Computed values

Task: estimate the r2SCAN result for a Ga atom (with a share of the trapped electrons; neighbours O at 1.84, 1.86 and 2.03 Å; nearest metal Ga at 2.37 Å; 1.58 Å from the defect) at an O vacancy (charge 0; the missing O was bonded to 3 Ga; nearest metals Ga at 1.6 Å, Ga at 1.7 Å, Zn at 3.4 Å, Zn at 3.4 Å and Ga at 3.5 Å) in a-Ga-Zn-O (cation ratio Ga:Zn = 2:1) (remark: such values missed their lab check; a learned potential made the glass; includes a lasting rearrangement of the glass).
Answer: quadrupole coupling C_Q of ⁷¹Ga 31.1 MHz and field-gradient asymmetry η 0.78

Q: What does r2SCAN give for a Ga atom (bonded to 4 O; to 5 O without the defect; 3.84 Å from the defect) at interstitial H (charge -1; as a hydroxyl; nearest metals Zn at 2.4 Å, Ga at 2.5 Å, In at 2.6 Å, Zn at 2.7 Å and Zn at 2.7 Å) in amorphous 1:4:1 indium-gallium-zinc oxide (remark: such values missed their lab check; a learned potential made the glass; it may ionize in a larger cell; metals trap two of the electrons, and in HSE06 such forms are almost never as stable as charge +1)?
A: The quadrupole coupling C_Q of ⁷¹Ga is 21.8 MHz and the field-gradient asymmetry η is 0.30.

Task: estimate the HSE06 on r2SCAN geometries result for a Ga atom (bonded to 4 O; to 5 O without the defect; 3.11 Å from the defect) at an O vacancy with one H 2.8 Å away (charge -1; as H on metal; the missing O was bonded to 3 Ga; the metals nearest to the vacant site are Ga at 1.5 Å, Ga at 1.6 Å, Ga at 2.3 Å, Ga at 2.9 Å and Ga at 3.1 Å) in a-Ga-Zn-O (cation ratio Ga:Zn = 5:1) (remark: such values missed their lab check; a learned potential made the glass; metals trap two of the electrons).
Answer: quadrupole coupling C_Q of ⁷¹Ga -21.3 MHz

Q: What does HSE06 on r2SCAN geometries give for a Ga atom (bonded to 4 O; to 5 O without the defect; 2.57 Å from the defect) at interstitial H (charge +1; as a hydroxyl; nearest metals Ga at 2.6 Å, Zn at 2.6 Å, In at 2.7 Å, In at 2.7 Å and In at 2.7 Å) in amorphous In-Ga-Zn oxide (In:Ga:Zn = 2:3:1) (remark: such values missed their lab check; a learned potential made the glass; the structure isn't a minimum in HSE06; includes a lasting rearrangement of the glass)?
A: The quadrupole coupling C_Q of ⁷¹Ga is 33.2 MHz.

Task: estimate the r2SCAN result for a Ga atom (bonded to 4 O; 3.60 Å from the defect) at an O vacancy holding one H (charge +1; as H on metal; the missing O was bonded to 1 In and 2 Ga; nearest metals Ga at 1.6 Å, Ga at 2.0 Å, In at 2.5 Å, Ga at 3.3 Å and Ga at 3.6 Å) in a-In-Ga-O (cation ratio In:Ga = 1:5) (remark: such values missed their lab check; a learned potential made the glass).
Answer: quadrupole coupling C_Q of ⁷¹Ga 23.9 MHz and field-gradient asymmetry η 0.40